[DFT (r2SCAN)] hexagonal La2O3 (P-3m1), Ge on La's site next to a vacancy of O, charge +3, on the O site with 6 La at 2.73 Å and the O site with 4 La at 2.37 to 2.45 Å, atom: O with 1 Ge at 1.78 Å and 3 La at 2.52 to 2.90 Å, 1.8 Å from the defect: net Bader charge on O in the ground state = -1.35 e, change in O Bader charge relative to the perfect crystal = 0.02 e
[DFT (r2SCAN)] monoclinic HfO2, Al-for-Hf substitution complexed with a Lu-for-Hf substitution, q = -2: net Bader charge of one oxygen atom located 4.2 Å from the centre of the defect = -1.37 e
[DFT (r2SCAN)] baddeleyite (ZrO2), N-for-O substitution complexed with a Ti-for-Zr substitution, charge +3, on the O site with 3 Zr at 2.05 to 2.16 Å, atom: O with 1 N at 1.46 Å, 1 Ti at 1.98 Å and 2 Zr at 2.43 to 2.75 Å, 1.5 Å from the defect: net Bader charge on O in the ground state = -0.84 e, change in O Bader charge relative to the perfect crystal = 0.46 e
[DFT (r2SCAN)] α-Al2O3 (R-3c), Y on Al's site next to interstitial H, charge -1: mean Bader charge on 3 O atoms at 2.0 Å from the defect centre = -1.61 e, net Bader charge of one aluminum atom located 2.5 Å from the centre of the defect = 2.50 e, mean Bader charge on 3 O atoms at 2.7 Å from the defect centre = -1.68 e, net Bader charge of one aluminum atom located 2.9 Å from the centre of the defect = 2.51 e, mean Bader charge on 3 Al atoms at 3.0 Å from the defect centre = 2.51 e, mean Bader charge on 3 O atoms at 3.0 Å from the defect centre = -1.63 e